r2SCAN predicts that the (10-11) surface of Ni3Pd2 (R-3m) (ending in half a plane of Ni over Pd, Ni and Ni) has a local magnetic moment of the topmost Ni atoms of 0.91 μB.